compound & symmetry & system & theory & result \\
\hline
SnTeO$_{4}$ & C2, no. 5 & - & r2SCAN+rVV10 & volume 13 Å3/atom \\
BaY3InSi2 & Pmc21 & - & DFT-PBEsol & net spin moment 0.0 μ_B/atom \\
ScZnIn & F-43m & (111) surface & DFT (r2SCAN) & γ$_{surf}$ 1.1 J m⁻² \\
BiNbSbSe$_{6}$ & P1, no. 1 & - & r2SCAN+rVV10 & formation energy -0.5 eV atom⁻¹ \\
CrTeAt & I4$_{1}$md, no. 109 & - & r2SCAN+rVV10 fit to orders, Monte Carlo & Curie temperature T$_{C}$ by total-energy mapping 342 K \\
Co2GaTaS6 & I41/amd & - & r2SCAN+rVV10 & volume 17 Å3/atom \\
AlOsO$_{4}$ & C2/m, no. 12 & - & DFT (r2SCAN) & volume 10 Å3/atom \\
ClF$_{5}$ & I4, no. 79 & - & diffusion Monte Carlo on cohesion (with LDA's fixed nodes) & cohesive energy E$_{coh}$ from diffusion quantum Monte Carlo 1.30 eV atom⁻¹ \\
HfRhAg$_2$O$_5$ & P$\bar{1}$, No. 2 & - & DFT (r2SCAN) & crystallographic density D$_{x}$ 8.51 g cm⁻³; energy above the lowest-energy combination of other phases 61 meV/atom; cohesive energy 5.10 eV atom⁻¹; N(E$_{F}$) 0.15 per eV per atom \\
VCu$_{2}$Zn & P4/mmm, no. 123 & - & DFT (r2SCAN) & net spin moment 0.0 μ_B/atom \\
Cu$_{4}$FeAl$_{3}$O$_{8}$ & P2/m, no. 10 & - & r2SCAN+U & stabilisation energy of spiral magnetic order with respect to the lowest-energy collinear order 0.0 meV per magnetic atom; portion of the energy cost of twisting the magnetic order offset by frustrated couplings 85 %; canting angle from collinear alignment of the spin spiral's closest spins that rotate relative to each other 0.00 °; magnitude of the spin-spiral wave vector q 0 ° per nm \\
LiFeAlH$_{6}$ & P312, no. 149 & - & DFT (r2SCAN) & formation energy -0.2 eV atom⁻¹ \\